Computed values

* Ba3In4Bi2 (C2/m): r2SCAN+rVV10 ratio of absorption cross-section to particle volume for a small sphere suspended in water at wavelengths of 400 to 700 nm 14 μm²/μm³, ratio of absorption cross-section to particle volume for a small sphere suspended in water at wavelengths of 700 to 1350 nm 4.5 μm²/μm³
* Th₃Pd₄ (R-3): r2SCAN meta-GGA density of electronic states at εF 0.69 per eV per atom
* Zr₄InBiN₂ (P-6m2): r2SCAN meta-GGA ε2^inter(0.5 eV) 64, ε2^inter(0.75 eV) 37, ε2^inter(1 eV) 30, ε2^inter(1.25 eV) 26, ε2^inter(1.5 eV) 24, ε2^inter(2 eV) 26
* Pd₄AgAl (P4/mmm): r2SCAN meta-GGA ratio of absorption cross-section to particle volume for a small sphere suspended in water at wavelengths of 400 to 700 nm 21 μm²/μm³, ratio of absorption cross-section to particle volume for a small sphere suspended in water at wavelengths of 700 to 1350 nm 5.7 μm²/μm³
* Ho3NTe3 (P21/c): r2SCAN+rVV10 shifted to the HSE06 gap refractive index at 589 nm for light polarized along b 3.19, n (λ = 589 nm, E at 5° to c) 3.44, principal refractive index at 589 nm (axis close to the bc-plane normal) 3.71
* PdCuAu₂ (P4/mmm): r2SCAN meta-GGA mean atoms-in-molecules (AIM) charge on Pd -0.03 e, mean atoms-in-molecules (AIM) charge on Cu 0.41 e, mean atoms-in-molecules (AIM) charge on Au -0.19 e
* CoMn₂V₃(PO₄)₆ (P1): r2SCAN+U largest sphere-integrated spin magnetic moment 4.35 μB
* Rb₃Tl₃ZnCl₈ (R-3m): r2SCAN+rVV10 Zn–Cl nearest-neighbor distance 2.51 Å, Tl–Cl nearest-neighbor distance 3.15 Å, Rb–Cl nearest-neighbor distance 3.18 Å
* Ta₄SnC₂As (P-6m2): r2SCAN meta-GGA Vzz at the Sn nucleus -22.9 ×10²¹ V/m², EFG asymmetry parameter η at the Sn site 0.00, Vzz at the C nucleus 0.10 ×10²¹ V/m², EFG asymmetry parameter η at the C site 0.00, Vzz at the As nucleus -0.89 ×10²¹ V/m², EFG asymmetry parameter η at the As site 0.00
* Mg₃Pd₂Cu (Cmmm): r2SCAN meta-GGA Drude plasma energy ħΩ_p 7.31 eV, r.m.s. Fermi speed 9.66 ×10⁵ m/s, figure of merit ρ0λ 9.45 ×10⁻¹⁶ Ω m², lowest plasma frequency ωp 6.44 eV, max. plasma freq. 7.81 eV, resistivity × MFP along the best axis 8.70 ×10⁻¹⁶ Ω m²
* V2Se (C2/m): r2SCAN meta-GGA ρλ figure of merit along the worst transport axis 61.6 ×10⁻¹⁶ Ω m²
* MnFe3B4 (Pmm2): r2SCAN meta-GGA 450 nm reflectance 47 %, 550 nm reflectance 51 %, 633 nm reflectance 52 %, 650 nm reflectance 52 %
* ScFeIn5 (P4/mmm): r2SCAN meta-GGA (remark: metallic, and in good metals electrons carry most of the heat) ratio of bulk to shear moduli (K/G) 2.03, compressional wave velocity 3.92 km s⁻¹, speed of sound (transverse waves) 2.14 km s⁻¹, average sound velocity 2.39 km s⁻¹, Debye temperature 255 K, amorphous limit of the lattice thermal conductivity 0.59 W/(m·K)
* CuGa₂O(SeO₃)₃ (Pmna): r2SCAN+U enthalpy of formation -1.28 eV per atom
* La4IrSe2S (P2/m): r2SCAN+rVV10 density of electronic states at εF 0.63 per eV per atom
* LiCa₄Ag₃ (Pmm2): r2SCAN meta-GGA VLT (10 nm film) 53 %, width of the hyperbolic frequency range 0.00 eV, average interband contribution to Im(ε) in the 800–2500 nm range 31